Simulation summary

crystal & system & method & remark & integrated s spin density within the atom's PAW sphere [electrons] & spin-up minus spin-down p occupancy of the atom's PAW sphere [electrons] & d-orbital spin population in the atom's PAW sphere [electrons] \\
\hline
a-InGaZnO (In:Ga:Zn = 1:2:1) & In atom (neighbours O at 2.11, 2.12, 2.16, 2.16 and 2.21 Å; nearest metal Zn at 3.12 Å; 3.65 Å from the defect) at an O vacancy holding one H (charge 0; as H on metal; the missing O was bonded to 3 In and 1 Ga; nearest metals Ga at 2.2 Å, In at 2.4 Å, In at 2.5 Å, In at 2.6 Å and Zn at 3.1 Å) & LAK on r²SCAN geometries & a learned potential made the glass; it may ionize in a larger cell; this form is never the stable one in HSE06 & 0.002 & 0.000 & 0.000 \\